Relaxed structures from a DFT study of these cases:
- a layer of atomic O on the Si-terminated C49-TiSi2(021) surface; axes a < c < b, 4.9 O atoms/nm²
- subsurface interstitial O under the Si-terminated C49-TiSi2(021) surface; axes a < c < b
- inward diffusion of O at the Si-terminated C49-TiSi2(021) surface; axes a < c < b
- outward diffusion of O at the Si-terminated C49-TiSi2(021) surface; axes a < c < b
- the transition state for diffusion of O into the Si-terminated C49-TiSi2(021) surface; axes a < c < b

They can include metastable forms, forms that only their symmetry keeps from distorting, and reference structures, such as a clean host or a free molecule. Many lattices were held, and may come from another functional. Learned potentials proposed many of the starting structures, and made any amorphous part.

A slab (4 O, 48 Si and 24 Ti atoms), relaxed in rev-vdW-DF2 with the first 24 atoms held:
76
Lattice="9.3262 0 0 -3.2944 8.7249 0 0 0 25.3" pbc="T T F"
Si 5.663 0.383 5.5
Si 7.674 3.291 5.5
Si 0.358 6.2 5.5
Si 3.088 2.163 5.871
Si 5.099 5.072 5.871
Si -2.217 7.98 5.871
Ti 8.273 0.728 6.526
Ti 0.958 3.636 6.526
Ti 2.968 6.545 6.526
Ti 5.544 2.615 6.798
Ti -1.771 5.523 6.798
Ti 0.239 8.431 6.798
Si 1.403 1.179 7.454
Si 3.414 4.087 7.454
Si 5.425 6.996 7.454
Si 6.144 0.051 7.824
Si 8.154 2.959 7.824
Si 0.839 5.868 7.824
Si 4.296 1.328 8.66
Si 6.307 4.237 8.66
Si -1.009 7.145 8.66
Si 9.037 0.2 9.031
Si 1.721 3.109 9.031
Si 3.732 6.017 9.031
Ti 6.911 1.671 9.705
Ti -0.404 4.578 9.706
Ti 1.605 7.486 9.705
Ti 2.172 0.644 10.008
Ti 4.186 3.557 10.008
Ti 6.194 6.464 10.002
Si 0.038 2.122 10.632
Si 2.05 5.031 10.632
Si 4.059 7.94 10.636
Si 4.772 0.999 10.996
Si 6.784 3.91 10.994
Si -0.535 6.814 10.994
Si 2.921 2.279 11.826
Si 4.933 5.198 11.837
Si -2.394 8.09 11.837
Si 7.671 1.142 12.221
Si 0.365 4.046 12.224
Si 2.368 6.962 12.22
Ti 5.563 2.618 12.868
Ti -1.758 5.514 12.859
Ti 0.243 8.413 12.868
Ti 0.806 1.583 13.14
Ti 2.825 4.504 13.14
Ti 4.804 7.425 13.176
Si 5.978 0.166 13.844
Si 8.022 3.056 13.854
Si 0.701 5.957 13.854
Si 3.43 1.927 14.129
Si 5.413 4.875 14.141
Si -1.922 7.756 14.141
Si 1.622 3.177 15.032
Si 8.883 0.349 15.079
Si 3.538 6.109 15.079
Si 6.277 2.124 15.377
Si -1.075 5.042 15.367
Si 0.957 7.92 15.377
Ti 2.13 0.64 15.916
Ti 4.175 3.598 15.916
Ti 6.124 6.512 15.964
Ti 3.399 8.396 16.484
Ti -0.497 2.708 16.577
Ti 1.312 5.325 16.577
Si 4.43 1.236 17.009
Si 6.457 4.153 17.028
Si -0.878 7.034 17.028
Si 9.221 0.15 17.391
Si 2.244 2.747 17.386
Si 3.843 5.862 17.391
O 0.901 3.676 17.81
O 5.602 0.426 17.861
O 7.579 3.355 17.916
O 0.264 6.265 17.916

A slab (4 O, 48 Si and 24 Ti atoms), relaxed in rev-vdW-DF2 with the first 24 atoms held:
76
Lattice="9.3262 0 0 -3.2944 8.7249 0 0 0 25.3" pbc="T T F"
Si 5.663 0.383 5.5
Si 7.674 3.291 5.5
Si 0.358 6.2 5.5
Si 3.088 2.163 5.871
Si 5.099 5.072 5.871
Si -2.217 7.98 5.871
Ti 8.273 0.728 6.526
Ti 0.958 3.636 6.526
Ti 2.968 6.545 6.526
Ti 5.544 2.615 6.798
Ti -1.771 5.523 6.798
Ti 0.239 8.431 6.798
Si 1.403 1.179 7.454
Si 3.414 4.087 7.454
Si 5.425 6.996 7.454
Si 6.144 0.051 7.824
Si 8.154 2.959 7.824
Si 0.839 5.868 7.824
Si 4.296 1.328 8.66
Si 6.307 4.237 8.66
Si -1.009 7.145 8.66
Si 9.037 0.2 9.031
Si 1.721 3.109 9.031
Si 3.732 6.017 9.031
Ti 6.91 1.671 9.704
Ti -0.406 4.579 9.706
Ti 1.605 7.488 9.706
Ti 2.17 0.644 10.003
Ti 4.187 3.553 10.01
Ti 6.196 6.467 10.003
Si 0.038 2.121 10.63
Si 2.052 5.029 10.629
Si 4.061 7.94 10.63
Si 4.776 0.996 11
Si 6.787 3.905 11
Si -0.534 6.817 10.993
Si 2.921 2.267 11.829
Si 4.943 5.191 11.829
Si -2.382 8.094 11.845
Si 7.665 1.149 12.225
Si 0.362 4.045 12.224
Si 2.375 6.957 12.224
Ti 5.565 2.601 12.889
Ti -1.753 5.525 12.863
Ti 0.243 8.413 12.863
Ti 0.791 1.585 13.144
Ti 2.834 4.489 13.125
Ti 4.828 7.425 13.143
Si 0.707 5.959 13.827
Si 5.99 0.138 13.853
Si 8.018 3.072 13.853
Si 3.399 1.916 14.14
Si 5.44 4.869 14.14
Si -1.909 7.768 14.162
Si 1.588 3.195 15.009
Si 3.603 6.111 15.009
Si 8.824 0.347 15.084
Si 6.311 2.084 15.411
Si -1.043 5.091 15.417
Si 0.901 7.903 15.417
Ti 4.18 3.558 15.899
Ti 2.071 0.658 15.967
Ti 6.148 6.555 15.967
Ti 1.463 5.436 16.437
Ti -0.503 2.741 16.584
Ti 3.29 8.228 16.583
Si 4.463 1.193 16.959
Si 6.493 4.128 16.958
Si -0.701 6.932 17.052
Si 9.137 0.13 17.385
Si 2.204 2.877 17.37
Si 4.118 5.647 17.37
O 0.936 3.912 17.771
O 2.703 6.468 17.771
O 5.54 0.418 17.931
O 7.597 3.394 17.931

A slab (4 O, 48 Si and 24 Ti atoms), relaxed in rev-vdW-DF2 with the first 24 atoms held:
76
Lattice="9.3262 0 0 -3.2944 8.7249 0 0 0 25.3" pbc="T T F"
Si 5.663 0.383 5.5
Si 7.674 3.291 5.5
Si 0.358 6.2 5.5
Si 3.088 2.163 5.871
Si 5.099 5.072 5.871
Si -2.217 7.98 5.871
Ti 8.273 0.728 6.526
Ti 0.958 3.636 6.526
Ti 2.968 6.545 6.526
Ti 5.544 2.615 6.798
Ti -1.771 5.523 6.798
Ti 0.239 8.431 6.798
Si 1.403 1.179 7.454
Si 3.414 4.087 7.454
Si 5.425 6.996 7.454
Si 6.144 0.051 7.824
Si 8.154 2.959 7.824
Si 0.839 5.868 7.824
Si 4.296 1.328 8.66
Si 6.307 4.237 8.66
Si -1.009 7.145 8.66
Si 9.037 0.2 9.031
Si 1.721 3.109 9.031
Si 3.732 6.017 9.031
Ti 6.917 1.668 9.71
Ti -0.401 4.573 9.709
Ti 1.608 7.485 9.71
Ti 2.174 0.647 10.006
Ti 4.182 3.557 10.013
Ti 6.192 6.465 10.013
Si 0.045 2.118 10.63
Si 2.054 5.028 10.631
Si 4.064 7.935 10.631
Si 4.771 1.002 10.988
Si 6.78 3.909 10.988
Si -0.536 6.815 10.988
Si 2.92 2.273 11.842
Si -2.379 8.099 11.842
Si 4.942 5.18 11.852
Si 7.682 1.137 12.217
Si 0.366 4.045 12.217
Si 2.379 6.952 12.221
Ti 5.551 2.61 12.849
Ti -1.764 5.518 12.849
Ti 0.255 8.42 12.844
Ti 0.802 1.594 13.186
Ti 2.819 4.495 13.165
Ti 4.833 7.409 13.165
Si 6.004 0.152 13.813
Si 7.999 3.067 13.806
Si 0.695 5.963 13.812
Si 3.435 1.929 14.147
Si -1.876 7.738 14.147
Si 5.442 4.834 14.169
Si 8.907 0.265 15.075
Si 1.614 3.207 15.075
Si 3.618 6.095 15.051
Si 6.255 2.121 15.359
Si -1.059 5.032 15.359
Si 0.97 7.926 15.35
Ti 2.152 0.661 15.955
Ti 4.129 3.549 15.998
Ti 6.181 6.516 15.998
Ti -0.633 2.587 16.362
Ti 1.409 5.492 16.43
Ti 3.402 8.375 16.431
Si 4.505 1.157 17.014
Si 6.495 4.106 17.029
Si -0.775 7.01 17.013
Si 3.922 5.885 17.374
Si 9.16 0.08 17.473
Si 1.877 3.035 17.473
O 0.994 1.462 17.645
O 7.691 3.281 17.846
O 5.678 0.361 17.881
O 0.384 6.194 17.88

A slab (4 O, 48 Si and 24 Ti atoms), relaxed in rev-vdW-DF2 with the first 24 atoms held:
76
Lattice="9.3262 0 0 -3.2944 8.7249 0 0 0 25.3" pbc="T T F"
Si 5.663 0.383 5.5
Si 7.674 3.291 5.5
Si 0.358 6.2 5.5
Si 3.088 2.163 5.871
Si 5.099 5.072 5.871
Si -2.217 7.98 5.871
Ti 8.273 0.728 6.526
Ti 0.958 3.636 6.526
Ti 2.968 6.545 6.526
Ti 5.544 2.615 6.798
Ti -1.771 5.523 6.798
Ti 0.239 8.431 6.798
Si 1.403 1.179 7.454
Si 3.414 4.087 7.454
Si 5.425 6.996 7.454
Si 6.144 0.051 7.824
Si 8.154 2.959 7.824
Si 0.839 5.868 7.824
Si 4.296 1.328 8.66
Si 6.307 4.237 8.66
Si -1.009 7.145 8.66
Si 9.037 0.2 9.031
Si 1.721 3.109 9.031
Si 3.732 6.017 9.031
Ti 6.913 1.67 9.707
Ti -0.403 4.577 9.705
Ti 1.608 7.483 9.707
Ti 2.173 0.648 10.011
Ti 4.18 3.554 10.01
Ti 6.192 6.465 10.007
Si 0.045 2.119 10.633
Si 2.052 5.025 10.632
Si 4.064 7.937 10.629
Si 4.772 0.997 10.987
Si 6.782 3.912 10.987
Si -0.534 6.815 10.99
Si 4.934 5.182 11.844
Si 2.946 2.262 11.878
Si -2.377 8.087 11.85
Si 7.678 1.135 12.216
Si 0.365 4.045 12.21
Si 2.371 6.961 12.212
Ti 5.556 2.616 12.834
Ti -1.761 5.518 12.851
Ti 0.241 8.426 12.854
Ti 0.813 1.589 13.16
Ti 2.808 4.495 13.161
Ti 4.82 7.406 13.159
Si 5.983 0.154 13.84
Si 8.005 3.048 13.812
Si 0.699 5.983 13.829
Si 3.483 1.906 14.223
Si 5.424 4.845 14.154
Si -1.881 7.742 14.166
Si 3.585 6.115 15.04
Si 8.9 0.268 15.064
Si 1.619 3.171 15.055
Si 6.302 2.126 15.324
Si -1.021 5.004 15.331
Si 0.95 7.93 15.35
Ti 2.148 0.657 16.019
Ti 6.144 6.457 15.996
Ti 4.163 3.605 16.073
Ti -0.602 2.542 16.427
Ti 1.407 5.44 16.446
Ti 3.358 8.395 16.456
Si 6.621 4.117 16.983
Si -0.846 7.006 17.046
Si 9.152 0.056 17.393
Si 1.806 2.963 17.38
Si 3.86 5.947 17.361
Si 4.221 1.155 17.483
O 4.562 2.737 17.839
O 5.569 0.268 17.865
O 7.698 3.25 17.879
O 0.341 6.179 17.851

A slab (4 O, 48 Si and 24 Ti atoms), relaxed in rev-vdW-DF2 with the first 24 atoms held:
76
Lattice="9.3262 0 0 -3.2944 8.7249 0 0 0 25.3" pbc="T T F"
Si 5.663 0.383 5.5
Si 7.674 3.291 5.5
Si 0.358 6.2 5.5
Si 3.088 2.163 5.871
Si 5.099 5.072 5.871
Si -2.217 7.98 5.871
Ti 8.273 0.728 6.526
Ti 0.958 3.636 6.526
Ti 2.968 6.545 6.526
Ti 5.544 2.615 6.798
Ti -1.771 5.523 6.798
Ti 0.239 8.431 6.798
Si 1.403 1.179 7.454
Si 3.414 4.087 7.454
Si 5.425 6.996 7.454
Si 6.144 0.051 7.824
Si 8.154 2.959 7.824
Si 0.839 5.868 7.824
Si 4.296 1.328 8.66
Si 6.307 4.237 8.66
Si -1.009 7.145 8.66
Si 9.037 0.2 9.031
Si 1.721 3.109 9.031
Si 3.732 6.017 9.031
Ti 6.911 1.67 9.707
Ti -0.403 4.576 9.702
Ti 1.608 7.486 9.702
Ti 2.169 0.643 10.009
Ti 4.181 3.557 10.006
Ti 6.197 6.468 10.009
Si 0.042 2.12 10.636
Si 2.051 5.03 10.632
Si 4.064 7.937 10.636
Si 4.767 0.994 10.986
Si 6.786 3.914 10.986
Si -0.529 6.813 10.991
Si 2.923 2.267 11.846
Si 4.943 5.189 11.846
Si -2.36 8.079 11.872
Si 7.679 1.139 12.22
Si 0.36 4.048 12.214
Si 2.373 6.958 12.214
Ti 5.546 2.614 12.824
Ti -1.754 5.52 12.86
Ti 0.248 8.417 12.859
Ti 2.809 4.506 13.129
Ti 0.804 1.588 13.166
Ti 4.83 7.412 13.165
Si 5.999 0.159 13.843
Si 8.002 3.057 13.843
Si 0.689 5.971 13.852
Si 3.435 1.91 14.158
Si 5.458 4.837 14.157
Si -1.856 7.731 14.206
Si 1.605 3.187 15.034
Si 3.618 6.098 15.035
Si 8.935 0.27 15.079
Si 6.255 2.124 15.295
Si -1.024 5.002 15.373
Si 0.99 7.917 15.373
Ti 4.12 3.599 15.89
Ti 2.216 0.703 16.061
Ti 6.156 6.405 16.061
Ti -0.604 2.556 16.441
Ti 3.426 8.388 16.442
Ti 1.438 5.453 16.458
Si -0.787 6.992 17.046
Si 9.212 0.078 17.398
Si 4.5 1.399 17.37
Si 1.854 2.999 17.359
Si 6.311 4.015 17.366
Si 3.881 5.932 17.361
O 5.721 0.397 17.862
O 4.96 3.016 17.891
O 7.68 3.231 17.861
O 0.391 6.178 17.881

A slab (4 O, 48 Si and 24 Ti atoms), relaxed in rev-vdW-DF2 with the first 24 atoms held:
76
Lattice="9.3262 0 0 -3.2944 8.7249 0 0 0 25.3" pbc="T T F"
Si 5.663 0.383 5.5
Si 7.674 3.291 5.5
Si 0.358 6.2 5.5
Si 3.088 2.163 5.871
Si 5.099 5.072 5.871
Si -2.217 7.98 5.871
Ti 8.273 0.728 6.526
Ti 0.958 3.636 6.526
Ti 2.968 6.545 6.526
Ti 5.544 2.615 6.798
Ti -1.771 5.523 6.798
Ti 0.239 8.431 6.798
Si 1.403 1.179 7.454
Si 3.414 4.087 7.454
Si 5.425 6.996 7.454
Si 6.144 0.051 7.824
Si 8.154 2.959 7.824
Si 0.839 5.868 7.824
Si 4.296 1.328 8.66
Si 6.307 4.237 8.66
Si -1.009 7.145 8.66
Si 9.037 0.2 9.031
Si 1.721 3.109 9.031
Si 3.732 6.017 9.031
Ti 6.915 1.669 9.717
Ti -0.403 4.581 9.698
Ti 1.607 7.488 9.716
Ti 2.176 0.641 10.006
Ti 4.184 3.556 10.017
Ti 6.19 6.461 10.019
Si 0.041 2.113 10.615
Si 2.06 5.039 10.624
Si 4.06 7.934 10.638
Si 4.773 1.002 10.998
Si 6.762 3.926 10.991
Si -0.531 6.813 10.994
Si 2.929 2.274 11.845
Si 4.91 5.197 11.857
Si -2.381 8.07 11.862
Si 7.679 1.135 12.227
Si 0.371 4.074 12.157
Si 2.357 6.959 12.236
Ti 5.546 2.61 12.886
Ti -1.764 5.53 12.878
Ti 0.24 8.433 12.866
Ti 0.85 1.541 13.107
Ti 2.787 4.494 13.183
Ti 4.813 7.417 13.197
Si 7.895 3.198 13.679
Si 5.979 0.153 13.834
Si 0.675 5.964 13.854
Si 3.379 1.96 14.183
Si 5.403 4.859 14.174
Si -1.853 7.723 14.2
O -0.139 2.66 14.694
Si 8.973 0.198 15.135
Si 1.552 3.231 15.088
Si 3.562 6.103 15.079
Si 6.263 2.121 15.4
Si 0.956 7.938 15.371
Si -1.105 5.119 15.477
Ti 2.169 0.695 16.003
Ti 4.146 3.597 16.014
Ti 6.095 6.485 16.019
Ti 3.419 8.384 16.44
Ti 1.366 5.52 16.496
Ti -0.644 2.506 16.753
Si 4.509 1.189 17.034
Si 6.489 4.079 16.983
Si -0.867 7.088 17.083
Si 1.844 3.034 17.384
Si 3.857 5.924 17.404
Si 9.242 0.023 17.452
O 5.69 0.374 17.878
O 0.316 6.259 17.91
O 7.544 3.286 18.011

A slab (4 O, 48 Si and 24 Ti atoms), relaxed in rev-vdW-DF2 with the first 24 atoms held:
76
Lattice="9.3262 0 0 -3.2944 8.7249 0 0 0 25.3" pbc="T T F"
Si 5.663 0.383 5.5
Si 7.674 3.291 5.5
Si 0.358 6.2 5.5
Si 3.088 2.163 5.871
Si 5.099 5.072 5.871
Si -2.217 7.98 5.871
Ti 8.273 0.728 6.526
Ti 0.958 3.636 6.526
Ti 2.968 6.545 6.526
Ti 5.544 2.615 6.798
Ti -1.771 5.523 6.798
Ti 0.239 8.431 6.798
Si 1.403 1.179 7.454
Si 3.414 4.087 7.454
Si 5.425 6.996 7.454
Si 6.144 0.051 7.824
Si 8.154 2.959 7.824
Si 0.839 5.868 7.824
Si 4.296 1.328 8.66
Si 6.307 4.237 8.66
Si -1.009 7.145 8.66
Si 9.037 0.2 9.031
Si 1.721 3.109 9.031
Si 3.732 6.017 9.031
Ti 6.918 1.664 9.709
Ti -0.407 4.58 9.699
Ti 1.613 7.478 9.718
Ti 2.168 0.637 10.004
Ti 4.189 3.56 10.001
Ti 6.194 6.465 10.022
Si 0.042 2.125 10.627
Si 2.052 5.034 10.617
Si 4.07 7.928 10.661
Si 4.776 0.98 10.983
Si 6.776 3.914 10.98
Si -0.542 6.816 10.996
Si 2.929 2.262 11.794
Si 4.922 5.203 11.843
Si -2.383 8.091 11.876
Si 7.698 1.131 12.224
Si 0.363 4.075 12.208
Si 2.376 6.94 12.269
Ti 5.567 2.595 12.822
Ti -1.797 5.524 12.848
Ti 0.232 8.407 12.858
Ti 0.845 1.625 13.139
Ti 2.827 4.444 13.093
Ti 4.81 7.437 13.277
Si 5.955 0.194 13.809
Si 8.039 3.091 13.807
Si 0.69 5.971 13.905
Si 3.434 1.913 14.086
Si 5.386 4.755 14.116
Si -1.857 7.756 14.21
Si 1.626 3.269 15.033
Si 9.05 0.452 15.074
Si 6.36 2.116 15.33
Si 3.065 5.59 15.33
O 4.095 6.946 15.284
Si -1.164 5.059 15.352
Si 0.927 7.928 15.443
Ti 4.257 3.409 15.922
Ti 6.005 6.451 15.875
Ti 2.206 0.826 15.989
Ti -0.557 2.686 16.444
Ti 3.585 8.531 16.391
Ti 0.884 5.611 16.765
Si 6.477 4.093 17.032
Si 4.598 1.184 17.055
Si -1.258 7.276 17.145
Si -0.001 0.051 17.394
Si 1.94 3.147 17.389
Si 3.289 5.158 17.659
O 5.782 0.331 17.845
O 7.703 3.341 17.878
O -0.142 6.455 18.067

A slab (4 O, 48 Si and 24 Ti atoms), relaxed in rev-vdW-DF2 with the first 24 atoms held:
76
Lattice="9.3262 0 0 -3.2944 8.7249 0 0 0 25.3" pbc="T T F"
Si 5.663 0.383 5.5
Si 7.674 3.291 5.5
Si 0.358 6.2 5.5
Si 3.088 2.163 5.871
Si 5.099 5.072 5.871
Si -2.217 7.98 5.871
Ti 8.273 0.728 6.526
Ti 0.958 3.636 6.526
Ti 2.968 6.545 6.526
Ti 5.544 2.615 6.798
Ti -1.771 5.523 6.798
Ti 0.239 8.431 6.798
Si 1.403 1.179 7.454
Si 3.414 4.087 7.454
Si 5.425 6.996 7.454
Si 6.144 0.051 7.824
Si 8.154 2.959 7.824
Si 0.839 5.868 7.824
Si 4.296 1.328 8.66
Si 6.307 4.237 8.66
Si -1.009 7.145 8.66
Si 9.037 0.2 9.031
Si 1.721 3.109 9.031
Si 3.732 6.017 9.031
Ti 6.912 1.668 9.705
Ti -0.404 4.577 9.705
Ti 1.608 7.487 9.706
Ti 2.172 0.648 10.009
Ti 4.182 3.555 10.007
Ti 6.193 6.466 10.007
Si 0.04 2.119 10.637
Si 2.054 5.031 10.635
Si 4.063 7.938 10.637
Si 4.772 1 10.989
Si 6.78 3.907 10.985
Si -0.532 6.82 10.985
Si 4.936 5.182 11.847
Si 2.931 2.274 11.852
Si -2.372 8.089 11.861
Si 7.671 1.14 12.219
Si 0.366 4.053 12.212
Si 2.369 6.956 12.219
Ti -1.769 5.517 12.829
Ti 0.25 8.435 12.843
Ti 5.555 2.607 12.851
Ti 0.805 1.594 13.158
Ti 2.808 4.508 13.161
Ti 4.827 7.407 13.162
Si 8.014 3.09 13.831
Si 5.975 0.144 13.853
Si 0.678 5.981 13.85
Si 3.442 1.932 14.165
Si 5.449 4.829 14.155
Si -1.83 7.724 14.189
Si 1.592 3.195 15.046
Si 8.921 0.285 15.051
Si 3.609 6.092 15.059
Si 6.285 2.12 15.343
Si -1.052 5.033 15.339
Si 0.952 7.922 15.394
Ti 2.121 0.67 15.993
Ti 4.169 3.583 15.984
Ti 6.152 6.512 15.96
Ti -0.605 2.561 16.422
Ti 1.369 5.468 16.438
Ti 3.438 8.368 16.435
Si 4.546 1.216 16.974
Si 6.483 4.207 17.102
Si 9.167 0.101 17.424
Si 1.866 2.984 17.361
Si 3.898 5.898 17.383
O -1.948 7.828 17.456
O 7.653 3.272 17.831
O 0.166 6.126 17.762
O 5.688 0.389 17.852
Si -1.341 6.381 18.381

A slab (4 O, 48 Si and 24 Ti atoms), relaxed in rev-vdW-DF2 with the first 24 atoms held:
76
Lattice="9.3262 0 0 -3.2944 8.7249 0 0 0 25.3" pbc="T T F"
Si 5.663 0.383 5.5
Si 7.674 3.291 5.5
Si 0.358 6.2 5.5
Si 3.088 2.163 5.871
Si 5.099 5.072 5.871
Si -2.217 7.98 5.871
Ti 8.273 0.728 6.526
Ti 0.958 3.636 6.526
Ti 2.968 6.545 6.526
Ti 5.544 2.615 6.798
Ti -1.771 5.523 6.798
Ti 0.239 8.431 6.798
Si 1.403 1.179 7.454
Si 3.414 4.087 7.454
Si 5.425 6.996 7.454
Si 6.144 0.051 7.824
Si 8.154 2.959 7.824
Si 0.839 5.868 7.824
Si 4.296 1.328 8.66
Si 6.307 4.237 8.66
Si -1.009 7.145 8.66
Si 9.037 0.2 9.031
Si 1.721 3.109 9.031
Si 3.732 6.017 9.031
Ti 6.939 1.674 9.694
Ti -0.405 4.593 9.718
Ti 1.6 7.5 9.72
Ti 2.149 0.606 9.997
Ti 4.218 3.577 9.957
Ti 6.173 6.428 9.995
Si -0.001 2.136 10.626
Si 2.039 5.046 10.639
Si 4.059 7.933 10.646
Si 4.903 1.033 10.983
Si 6.79 3.905 10.999
Si -0.563 6.829 11.018
Si -2.524 7.979 11.84
Si 3.163 2.6 11.903
Si 4.941 5.168 11.882
O 2.334 1.156 11.982
Si 7.682 1.129 12.247
Si 0.392 4.027 12.24
Si 2.358 6.977 12.242
Ti 5.588 2.62 12.902
Ti -1.773 5.492 12.884
Ti 0.289 8.484 12.889
Ti 0.743 1.551 13.232
Ti 4.783 7.383 13.207
Ti 2.801 4.577 13.263
Si 6 0.158 13.886
Si 8.019 3.061 13.872
Si 0.67 5.99 13.86
Si 5.427 4.847 14.213
Si -1.898 7.739 14.155
Si 3.562 1.995 14.316
Si 8.891 0.259 15.116
Si 1.631 3.195 15.112
Si 3.613 6.133 15.145
Si 6.277 2.126 15.444
Si -1.035 5.021 15.391
Si 0.973 7.939 15.39
Ti 2.149 0.67 15.966
Ti 6.168 6.485 16.012
Ti 4.167 3.642 16.098
Ti -0.57 2.549 16.484
Ti 1.399 5.487 16.491
Ti 3.396 8.406 16.528
Si 4.403 1.22 17.13
Si 6.562 4.116 17.084
Si -0.85 7.078 17.092
Si 9.214 0.059 17.436
Si 1.91 3.013 17.452
Si 3.881 5.949 17.458
O 5.611 0.401 17.924
O 7.736 3.299 17.924
O 0.334 6.23 17.888

A slab (4 O, 48 Si and 24 Ti atoms), relaxed in rev-vdW-DF2 with the first 24 atoms held:
76
Lattice="9.3262 0 0 -3.2944 8.7249 0 0 0 25.3" pbc="T T F"
Si 5.663 0.383 5.5
Si 7.674 3.291 5.5
Si 0.358 6.2 5.5
Si 3.088 2.163 5.871
Si 5.099 5.072 5.871
Si -2.217 7.98 5.871
Ti 8.273 0.728 6.526
Ti 0.958 3.636 6.526
Ti 2.968 6.545 6.526
Ti 5.544 2.615 6.798
Ti -1.771 5.523 6.798
Ti 0.239 8.431 6.798
Si 1.403 1.179 7.454
Si 3.414 4.087 7.454
Si 5.425 6.996 7.454
Si 6.144 0.051 7.824
Si 8.154 2.959 7.824
Si 0.839 5.868 7.824
Si 4.296 1.328 8.66
Si 6.307 4.237 8.66
Si -1.009 7.145 8.66
Si 9.037 0.2 9.031
Si 1.721 3.109 9.031
Si 3.732 6.017 9.031
Ti 6.91 1.667 9.728
Ti -0.386 4.565 9.701
Ti 1.608 7.488 9.728
Ti 2.157 0.643 10.008
Ti 4.181 3.571 10.007
Ti 6.188 6.467 9.995
Si 0.049 2.108 10.649
Si 2.065 5.025 10.649
Si 4.065 7.935 10.64
Si 4.721 1.036 10.959
Si 6.814 3.931 10.977
Si -0.545 6.777 10.977
Si 2.91 2.287 11.838
Si 4.961 5.195 11.858
Si -2.381 8.064 11.858
Si 0.399 4.022 12.233
Si 7.707 1.135 12.251
Si 2.386 6.929 12.251
Ti 5.652 2.745 12.858
Ti -1.716 5.483 12.876
Ti 0.155 8.283 12.86
Ti 0.849 1.576 13.181
Ti 2.847 4.465 13.182
Ti 4.812 7.418 13.173
O 4.882 0.924 13.516
Si 8.07 3.016 13.862
Si 0.754 5.924 13.861
Si 6.187 0.011 14.141
Si 3.456 1.909 14.169
Si 5.471 4.886 14.178
Si -1.913 7.696 14.178
Si 8.93 0.288 15.1
Si 1.623 3.176 15.131
Si 3.611 6.083 15.101
Si -1.003 4.99 15.389
Si 6.389 2.205 15.495
Si 0.916 7.783 15.495
Ti 2.155 0.606 15.967
Ti 4.215 3.585 15.968
Ti 6.178 6.472 16.05
Ti -0.541 2.576 16.554
Ti 1.417 5.413 16.553
Ti 3.427 8.376 16.578
Si 4.341 1.296 17.13
Si 6.597 4.124 17.113
Si -0.807 6.912 17.116
Si 9.23 0.083 17.415
Si 3.906 5.877 17.416
Si 2.041 2.888 17.458
O 5.565 0.449 17.868
O 7.779 3.342 17.987
O 0.344 6.081 17.986

A slab (4 O, 48 Si and 24 Ti atoms), relaxed in rev-vdW-DF2 with the first 24 atoms held:
76
Lattice="9.3262 0 0 -3.2944 8.7249 0 0 0 25.3" pbc="T T F"
Si 5.663 0.383 5.5
Si 7.674 3.291 5.5
Si 0.358 6.2 5.5
Si 3.088 2.163 5.871
Si 5.099 5.072 5.871
Si -2.217 7.98 5.871
Ti 8.273 0.728 6.526
Ti 0.958 3.636 6.526
Ti 2.968 6.545 6.526
Ti 5.544 2.615 6.798
Ti -1.771 5.523 6.798
Ti 0.239 8.431 6.798
Si 1.403 1.179 7.454
Si 3.414 4.087 7.454
Si 5.425 6.996 7.454
Si 6.144 0.051 7.824
Si 8.154 2.959 7.824
Si 0.839 5.868 7.824
Si 4.296 1.328 8.66
Si 6.307 4.237 8.66
Si -1.009 7.145 8.66
Si 9.037 0.2 9.031
Si 1.721 3.109 9.031
Si 3.732 6.017 9.031
Ti 6.9 1.67 9.705
Ti -0.39 4.58 9.725
Ti 1.597 7.502 9.699
Ti 2.169 0.642 10.017
Ti 4.19 3.556 10.006
Ti 6.196 6.478 9.999
Si 0.038 2.064 10.6
Si 2.078 5.037 10.608
Si 4.051 7.946 10.643
Si 4.75 1.004 11.001
Si 6.769 3.917 10.992
Si -0.548 6.817 11.024
Si 2.879 2.291 11.846
Si 4.959 5.223 11.836
Si -2.399 8.099 11.861
Si 0.174 3.948 12.14
Si 7.644 1.163 12.235
Si 2.381 7.018 12.199
Ti 5.525 2.622 12.861
Ti -1.907 5.569 12.884
Ti 0.232 8.455 12.899
Ti 2.958 4.483 13.122
Ti 0.767 1.575 13.181
Ti 4.796 7.439 13.188
O 1.011 4.934 13.255
Si 5.976 0.175 13.869
Si 7.978 3.111 13.857
Si 0.428 6.247 14.135
Si 3.403 1.955 14.175
Si 5.365 4.891 14.183
Si -1.952 7.798 14.194
Si 8.867 0.323 15.13
Si 1.607 3.209 15.127
Si 3.457 6.144 15.061
Si 6.241 2.153 15.36
Si -1.163 5.036 15.428
Si 0.976 8.088 15.535
Ti 2.11 0.744 16.018
Ti 4.11 3.63 15.994
Ti 6.063 6.5 16.01
Ti -0.636 2.616 16.477
Ti 3.396 8.451 16.517
Ti 1.308 5.573 16.645
Si 4.506 1.352 17.131
Si 6.406 4.112 17.109
Si -1.071 7.165 17.187
Si 1.844 3.047 17.446
Si 3.807 5.972 17.386
Si 9.239 0.102 17.457
O 7.622 3.307 17.904
O 0.148 6.324 17.946
O 5.676 0.511 17.953
